First-principles data

formula, method, remark, ω_max(Γ) with LO-TO splitting [cm⁻¹]
chalcopyrite CuFeS2, "r2SCAN, harmonic", with Born charges and ε∞ in PBEsol+U, 380
ilmenite-type MgTiO3, "PBEsol, harmonic, on the crystal relaxed again in that", -, 794